DFT results

r2SCAN meta-GGA run on Rh2HfAl (space group I4/mmm) finished: colour CIELAB (L*) = 73, colour CIELAB (a*) = 4, colour CIELAB (b*) = 9, colour CIELAB (C*) = 10
r2SCAN meta-GGA run on Sr3Ga2GeSi (space group Imm2) finished: colour CIELAB (L*) = 71, colour CIELAB (a*) = -2, colour CIELAB (b*) = -3, colour CIELAB (C*) = 4
r2SCAN meta-GGA run on intermetallic NbMnPd₂ (space group P4/mmm, no. 123) finished: colour CIELAB (L*) = 83, colour CIELAB (a*) = -2, colour CIELAB (b*) = -2, colour CIELAB (C*) = 3
r2SCAN meta-GGA run on iridium silver boride (IrAgB) (space group Fdd2, no. 43) finished: colour CIELAB (L*) = 75, colour CIELAB (a*) = 1, colour CIELAB (b*) = 1, colour CIELAB (C*) = 2
r2SCAN meta-GGA run on intermetallic MgZrAuZn (space group F4̄3m, no. 216) finished: colour CIELAB (L*) = 75, colour CIELAB (a*) = -1, colour CIELAB (b*) = 5, colour CIELAB (C*) = 5
r2SCAN meta-GGA run on silver gold selenide (AgAuSe₂) (space group C2/m, no. 12) finished: colour CIELAB (L*) = 72, colour CIELAB (a*) = 2, colour CIELAB (b*) = 3, colour CIELAB (C*) = 4
r2SCAN meta-GGA run on SrAlSi (space group P-6m2) finished: colour CIELAB (L*) = 67, colour CIELAB (a*) = -7, colour CIELAB (b*) = -3, colour CIELAB (C*) = 7
r2SCAN meta-GGA run on intermetallic Sr₂Ca₆IrPt (space group Fm3̄m, no. 225) finished: colour CIELAB (L*) = 76, colour CIELAB (a*) = 4, colour CIELAB (b*) = 0.00, colour CIELAB (C*) = 4